DFT results

SrAu3Ga5 [Cmcm, No. 63]; DFT (r2SCAN); gold 5d occupation number per atom 9.6; normalized first moment of the occupied Au 5d projected density of states about EF -5.41 eV; gallium 4s occupation number per atom 1.2; normalized first moment of the occupied Ga 4s projected density of states about EF -6.47 eV; gallium 4p occupation number per atom 2.3; normalized first moment of the occupied Ga 4p projected density of states about EF -3.97 eV
BaZn(CN2)2 [Pbca, No. 61]; DFT (r2SCAN); barium 5p occupation number per atom 6.0; barium 5p band centre (filled states only, valence band top at zero) -11.42 eV; zinc 3d occupation number per atom 9.9; zinc 3d band centre (filled states only, valence band top at zero) -5.22 eV; carbon 2p occupation number per atom 1.9; carbon 2p band centre (filled states only, valence band top at zero) -4.64 eV
Ag2HgGeTe2Se2 [C2, No. 5]; r2SCAN+rVV10; germanium 4p occupation number per atom 2.3; tellurium 5s occupation number per atom 1.8; tellurium 5s band centre (filled states only, valence band top at zero) -11.38 eV; tellurium 5p occupation number per atom 4.5; tellurium 5p band centre (filled states only, valence band top at zero) -2.72 eV; selenium 4p occupation number per atom 4.7
La6NiRu2 [C2/m, No. 12]; DFT (r2SCAN); lanthanum 5d occupation number per atom 2.1; normalized first moment of the occupied La 5d projected density of states about EF -1.69 eV; lanthanum 4f occupation number per atom 0.2; normalized first moment of the occupied La 4f projected density of states about EF -1.76 eV; nickel 3d occupation number per atom 8.9; normalized first moment of the occupied Ni 3d projected density of states about EF -2.13 eV
Tl5LaCl8 [I-4, No. 82]; r2SCAN+rVV10; chlorine 3p occupation number per atom 5.4; chlorine 3p band centre (filled states only, valence band top at zero) -1.85 eV
C12H16MoO6S4 [P-1, No. 2]; r2SCAN+rVV10; molybdenum 4d occupation number per atom 4.6; molybdenum 4d band centre (filled states only, valence band top at zero) -2.13 eV; hydrogen 1s occupation number per atom 0.6; hydrogen 1s band centre (filled states only, valence band top at zero) -6.64 eV; carbon 2p occupation number per atom 2.8; carbon 2p band centre (filled states only, valence band top at zero) -5.66 eV
Ba2In6Ge3 [P-62m, No. 189]; DFT (r2SCAN); barium 5p occupation number per atom 6.0; normalized first moment of the occupied Ba 5p projected density of states about EF -14.21 eV; indium 5s occupation number per atom 1.2; normalized first moment of the occupied In 5s projected density of states about EF -5.37 eV; indium 5p occupation number per atom 1.9; normalized first moment of the occupied In 5p projected density of states about EF -3.75 eV
PdCuZn3 [Pnma, No. 62]; DFT (r2SCAN); palladium 4d occupation number per atom 9.6; normalized first moment of the occupied Pd 4d projected density of states about EF -3.55 eV; copper 3d occupation number per atom 9.8; normalized first moment of the occupied Cu 3d projected density of states about EF -3.29 eV; zinc 3d occupation number per atom 10; normalized first moment of the occupied Zn 3d projected density of states about EF -7.74 eV
Sc4Ni3Pt [R-3m, No. 166]; DFT (r2SCAN); scandium 3d occupation number per atom 1.9; normalized first moment of the occupied Sc 3d projected density of states about EF -2.39 eV; nickel 3d occupation number per atom 8.9; normalized first moment of the occupied Ni 3d projected density of states about EF -2.02 eV; platinum 5d occupation number per atom 9.0; normalized first moment of the occupied Pt 5d projected density of states about EF -4.16 eV
HfNbTe4 [C2/m, No. 12]; r2SCAN+rVV10; hafnium 5d occupation number per atom 3.0; niobium 4d occupation number per atom 4.2; normalized first moment of the occupied Nb 4d projected density of states about EF -2.68 eV; tellurium 5s occupation number per atom 1.8; normalized first moment of the occupied Te 5s projected density of states about EF -11.39 eV; tellurium 5p occupation number per atom 4.2
Pd2IrTe6 [P-31m, No. 162]; r2SCAN+rVV10; tellurium 5p occupation number per atom 4.1; normalized first moment of the occupied Te 5p projected density of states about EF -3.45 eV
Hf2ZnIn [P4/mmm]; DFT (r2SCAN); hafnium 5d occupation number per atom 3.3; normalized first moment of the occupied Hf 5d projected density of states about EF -1.79 eV; zinc 3d occupation number per atom 9.9; normalized first moment of the occupied Zn 3d projected density of states about EF -7.27 eV; indium 5s occupation number per atom 1.0; normalized first moment of the occupied In 5s projected density of states about EF -6.34 eV
Sc2Mn12GaGe11 [P-6m2, No. 187]; DFT (r2SCAN); scandium 3d occupation number per atom 2.0; normalized first moment of the occupied Sc 3d projected density of states about EF -2.14 eV; manganese 3d occupation number per atom 5.9; normalized first moment of the occupied Mn 3d projected density of states about EF -2.02 eV; gallium 4s occupation number per atom 1.3; normalized first moment of the occupied Ga 4s projected density of states about EF -6.31 eV
Cu2CdGeSe4 [Pmn21]; DFT (r2SCAN); germanium 4p occupation number per atom 2.2; selenium 4p occupation number per atom 4.7; selenium 4p band centre (filled states only, valence band top at zero) -3.70 eV
KRu(PO4)2 [P-1, No. 2]; DFT (r2SCAN); oxygen 2p occupation number per atom 4.9; oxygen 2p band centre (filled states only, valence band top at zero) -3.19 eV
Rb2ThI4Cl2 [C2/m]; r2SCAN+rVV10; rubidium 4p occupation number per atom 6.0; rubidium 4p band centre (filled states only, valence band top at zero) -9.90 eV; thorium 6d occupation number per atom 2.2; thorium 5f occupation number per atom 0.6; thorium 5f band centre (filled states only, valence band top at zero) -1.20 eV; iodine 5p occupation number per atom 5.4
Au2CuGe [P4/mmm]; DFT (r2SCAN); germanium 4p occupation number per atom 2.8; normalized first moment of the occupied Ge 4p projected density of states about EF -4.31 eV
Sc3AlO6 [Cmc2_1, No. 36]; DFT (r2SCAN); scandium 3d occupation number per atom 1.2; scandium 3d band centre (filled states only, valence band top at zero) -2.41 eV; aluminum 3p occupation number per atom 0.7; aluminum 3p band centre (filled states only, valence band top at zero) -3.27 eV; oxygen 2p occupation number per atom 5.0; oxygen 2p band centre (filled states only, valence band top at zero) -2.01 eV
SrAu3Sn [I4mm]; DFT (r2SCAN); gold 5d occupation number per atom 9.8; normalized first moment of the occupied Au 5d projected density of states about EF -4.59 eV; tin 5s occupation number per atom 1.6; normalized first moment of the occupied Sn 5s projected density of states about EF -7.73 eV; tin 5p occupation number per atom 3.3; normalized first moment of the occupied Sn 5p projected density of states about EF -3.17 eV
C19H13ClN2 [P-1]; r2SCAN+rVV10; chlorine 3p occupation number per atom 5.1; chlorine 3p band centre (filled states only, valence band top at zero) -3.65 eV
Tl2AgInBr6 [P2_1/c, No. 14]; r2SCAN+rVV10; thallium 6s occupation number per atom 2.0; thallium 6s band centre (filled states only, valence band top at zero) -3.38 eV; thallium 6p occupation number per atom 0.8; silver 4d occupation number per atom 9.9; silver 4d band centre (filled states only, valence band top at zero) -2.18 eV; indium 5s occupation number per atom 0.9
Na2Pb2Ge2O7 [P-3, No. 147]; DFT (r2SCAN); germanium 4p occupation number per atom 1.0; germanium 4p band centre (filled states only, valence band top at zero) -3.95 eV; oxygen 2p occupation number per atom 5.0; oxygen 2p band centre (filled states only, valence band top at zero) -2.22 eV
Ca5InGa4 [P4/mmm]; DFT (r2SCAN); gallium 4p occupation number per atom 2.7; normalized first moment of the occupied Ga 4p projected density of states about EF -1.47 eV
Zr2Fe3Ni [P63/mmc]; DFT (r2SCAN); zirconium 4d occupation number per atom 3.2; normalized first moment of the occupied Zr 4d projected density of states about EF -2.12 eV; iron 3d occupation number per atom 6.8; normalized first moment of the occupied Fe 3d projected density of states about EF -2.43 eV; nickel 3d occupation number per atom 8.8; normalized first moment of the occupied Ni 3d projected density of states about EF -2.17 eV
Sc4AsP2Se [P2/m, No. 10]; DFT (r2SCAN); phosphorus 3p occupation number per atom 4.1; normalized first moment of the occupied P 3p projected density of states about EF -3.34 eV; selenium 4p occupation number per atom 4.8; normalized first moment of the occupied Se 4p projected density of states about EF -4.64 eV
UCoSi2 [Cmcm, No. 63]; DFT (r2SCAN); uranium 6d occupation number per atom 3.0; normalized first moment of the occupied U 6d projected density of states about EF -3.24 eV; uranium 5f occupation number per atom 2.9; normalized first moment of the occupied U 5f projected density of states about EF -0.70 eV; cobalt 3d occupation number per atom 8.0; normalized first moment of the occupied Co 3d projected density of states about EF -1.93 eV
VRh2Pd [P4/mmm]; DFT (r2SCAN); vanadium 3d occupation number per atom 3.7; normalized first moment of the occupied V 3d projected density of states about EF -2.38 eV; rhodium 4d occupation number per atom 8.2; normalized first moment of the occupied Rh 4d projected density of states about EF -3.00 eV; palladium 4d occupation number per atom 9.1; normalized first moment of the occupied Pd 4d projected density of states about EF -3.95 eV
SrPt2InGe [P2_1/m, No. 11]; DFT (r2SCAN); platinum 5d occupation number per atom 9.1; normalized first moment of the occupied Pt 5d projected density of states about EF -3.47 eV; indium 5s occupation number per atom 1.2; normalized first moment of the occupied In 5s projected density of states about EF -5.80 eV; indium 5p occupation number per atom 2.2; normalized first moment of the occupied In 5p projected density of states about EF -3.24 eV
SrCu4Ag [Cmmm]; DFT (r2SCAN); copper 3d occupation number per atom 9.8; normalized first moment of the occupied Cu 3d projected density of states about EF -3.03 eV; silver 4d occupation number per atom 9.9; normalized first moment of the occupied Ag 4d projected density of states about EF -5.36 eV
Ba4BiAsO [I4mm]; r2SCAN+rVV10; arsenic 4s occupation number per atom 1.8; arsenic 4s band centre (filled states only, valence band top at zero) -9.02 eV; arsenic 4p occupation number per atom 4.8; arsenic 4p band centre (filled states only, valence band top at zero) -1.05 eV; oxygen 2p occupation number per atom 5.3; oxygen 2p band centre (filled states only, valence band top at zero) -3.01 eV
HfMnB4 [P6/mmm, No. 191]; DFT (r2SCAN); hafnium 5d occupation number per atom 3.0; normalized first moment of the occupied Hf 5d projected density of states about EF -4.43 eV; manganese 3d occupation number per atom 5.6; normalized first moment of the occupied Mn 3d projected density of states about EF -3.21 eV; boron 2p occupation number per atom 2.6; normalized first moment of the occupied B 2p projected density of states about EF -5.60 eV
Au14GeSb [Amm2, No. 38]; DFT (r2SCAN); antimony 5s occupation number per atom 1.8; normalized first moment of the occupied Sb 5s projected density of states about EF -9.45 eV; antimony 5p occupation number per atom 3.4; normalized first moment of the occupied Sb 5p projected density of states about EF -4.52 eV